First-principles data

the reaction HI* → H* + I* on Ru(0001) precovered with 2.9 PF3 per nm², 1.02 nm² cell by harmonic transition-state theory on rev-vdW-DF2 (remark: this method missed its lab check on clean surfaces' barriers; any barrier to entering the layer is left out; the saddle is mainly another motion than the bond's breaking) -> log₁₀ of the reaction probability per gas-surface collision at 300 °C, without blocking by the layer 0.0
conversion of adsorbed CH₃CH₂I to adsorbed CH₂CH₂I plus adsorbed hydrogen on Ir(111) covered beforehand by 1.9 hfac per nm², 1.61 nm² cell, hfac: hexafluoroacetylacetonate by harmonic transition-state theory on rev-vdW-DF2 (remark: this method missed its lab check on clean surfaces' barriers; any barrier to entering the layer is left out) -> log₁₀ of the reaction probability per gas-surface collision at 300 °C, without blocking by the layer -0.2